Calculated properties

BaHF (P-62m, No. 189) by vdW-DF-cx -> net moment 0.00 μB per atom
Mo5SiB2 (I4/mcm) by r²SCAN -> net moment 0.00 μB per atom
LiBr·H2O (Amm2, No. 38) by r²SCAN -> net moment 0.00 μB per atom
ZnIr3 (Pmmn, No. 59) by r²SCAN -> net moment 0.00 μB per atom